Computed values

r²SCAN predicts that fergusonite lutetium orthoniobate (C2/c) has a mean electron effective mass of 1.80 m_e.
BEEF-vdW gives Pb2Ir3Co3Ca4 (R-3m) ((1,1) superlattice) a density of states within about 0.4 eV of the Fermi level of 0.963 states/eV per atom, a spin polarisation near the Fermi level of -32.89 % and a largest spin moment on one atom of 1.272 μB.
HSE06 predicts that chalcopyrite CuBSe2 has a formation energy of -0.2 eV/atom.
PBEsol+DMFT gives NiPt2Pd2Fe3 (P4/nmm) ((2,2) superlattice) a largest lasting moment of a d shell in the paramagnet of 2.764 μB and a largest instantaneous moment of a d shell of 2.923 μB.